Crystal  System  Theory  Remark  Result
(110) slab in vacuum with 10 cation layers cleaved from bulk rock-salt GaN (space group Fm-3m)  double-sided adsorption, 3 H2O per side per (2×2) cell of 50 Å²  r2SCAN+rVV10  not checked against measurements; the film's outer layers changed phase  mean cation Bader charge Q_B in cation layer 1 from the surface, averaged over the upper and lower faces 1.72 e; mean cation Bader charge Q_B in cation layer 2 from the surface, averaged over the upper and lower faces 1.67 e; mean cation Bader charge Q_B in cation layer 3 from the surface, averaged over the upper and lower faces 1.73 e; mean cation Bader charge Q_B in cation layer 4 from the surface, averaged over the upper and lower faces 1.73 e; mean cation Bader charge Q_B in cation layer 5 from the surface, averaged over the upper and lower faces 1.73 e
m-Hf0.5Zr0.5O2 (010) slab in vacuum (P21/c, 6 cation layers)  Hf/Zr alternating plane by plane, ε_xx = ε_yy = +3%, unpassivated  r2SCAN+rVV10  not checked against measurements  mean cation Bader charge Q_B in cation layer 1 from the surface, averaged over the upper and lower faces 2.63 e; mean cation Bader charge Q_B in cation layer 2 from the surface, averaged over the upper and lower faces 2.65 e; mean cation Bader charge Q_B in cation layer 3 from the surface, averaged over the upper and lower faces 2.67 e
unsupported 8-cation-layer (101) slab cleaved from ferroelectric o-HfO2 (Pca21)  c as the polar axis, biaxial strain of -1.5%, no adsorbates  r2SCAN+rVV10  not checked against measurements; it may have no barrier to the lower form; only metastable  avg. cation Bader charge, cation layer no. 1 from positive polar face 2.56 e; avg. cation Bader charge, cation layer no. 2 from positive polar face 2.63 e; avg. cation Bader charge, cation layer no. 3 from positive polar face 2.64 e; avg. cation Bader charge, cation layer no. 4 from positive polar face 2.66 e; avg. cation Bader charge, cation layer no. 5 from positive polar face 2.66 e; avg. cation Bader charge, cation layer no. 6 from positive polar face 2.66 e
free-standing wz-ZnO(0001) (bulk space group P6_3mc, thickness of 6 cation layers)  2×2 supercell, 1 O²⁻ per 36 Å² cell moved from the −P face to the +P face  r2SCAN+rVV10  not checked against measurements  avg. cation Bader charge, cation layer no. 1 from positive polar face 1.24 e; avg. cation Bader charge, cation layer no. 2 from positive polar face 1.26 e; avg. cation Bader charge, cation layer no. 3 from positive polar face 1.27 e; avg. cation Bader charge, cation layer no. 4 from positive polar face 1.27 e; avg. cation Bader charge, cation layer no. 5 from positive polar face 1.27 e; avg. cation Bader charge, cation layer no. 6 from positive polar face 1.21 e
a free-standing (010) film of 6 cation layers cut from non-polar orthorhombic (Pbcn) ZrO2  indexed on a 5.0 × 5.6 × 5.2 Å cell, with 2 H2O taken up on each face per 26 Å² cell  r2SCAN+rVV10  not checked against measurements; the Pbcn crystal isn't quite a minimum; it may have no barrier to the lower form; only metastable  mean cation Bader charge Q_B in cation layer 1 from the surface, averaged over the upper and lower faces 2.69 e; mean cation Bader charge Q_B in cation layer 2 from the surface, averaged over the upper and lower faces 2.69 e; mean cation Bader charge Q_B in cation layer 3 from the surface, averaged over the upper and lower faces 2.69 e
a free-standing (010) film of 7 cation layers cut from β (C2/m) Ga2O3  indexed on a 12.2 × 3.0 × 5.8 Å cell, bare  r2SCAN+rVV10  not checked against measurements  mean cation Bader charge Q_B in cation layer 1 from the surface, averaged over the upper and lower faces 1.89 e; mean cation Bader charge Q_B in cation layer 2 from the surface, averaged over the upper and lower faces 1.92 e; mean cation Bader charge Q_B in cation layer 3 from the surface, averaged over the upper and lower faces 1.95 e; mean cation Bader charge Q_B in cation layer 4 from the surface, averaged over the upper and lower faces 1.96 e